DFT (r2SCAN) gives a neutral Co vacancy defect (next to 6 Co, 2 Mo, 1 Ni and 3 Ta) in Ta2MoCo8Ni in P3m1 (36-atom supercell, referenced to the pure elements) (remark: doubtful: it includes the strain energy of another functional's geometry) a formation energy of 1.2 eV.
r2SCAN+D4 predicts that the CsLiCdO2(010) surface in P-1 (5.6 Å thick layer) has a calculated band gap of 1.9 eV.
r2SCAN+D3(BJ) gives VSn2TaTe5Se3 in Pm a mean distance from Se to its 3 nearest neighbours of 2.675 Å and a mean distance from Te to its 3 nearest neighbours of 2.851 Å.
DFT (r2SCAN) gives RuNi3Si2 in Pmc21 a density of states within about 0.4 eV of the Fermi level of 0.567 states/eV per atom.
WC predicts that a neutral Fe interstitial in LaFeSi3 in I4mm (25-atom cell, from the pure elements) (remark: doubtful: it includes the strain energy of another functional's geometry) has a formation energy of 0.7 eV.
DFT (r2SCAN) predicts that Ge replacing As (next to 4 Ga) in Ga4BAs5 in I-4 (1 out of 15) has a substitution energy of 1.5 eV.
hybrid DFT (HSE06) gives the LaTaGe(100) surface in P4/nmm (10.1 Å thick layer) a calculated band gap of 0.0 eV.
HISS predicts that Ti replacing Ta in TaIr5Al4 in P4/mmm (1 out of 4) (remark: doubtful) has a density of states within about 0.4 eV of the Fermi level of 0.148 states/eV per atom.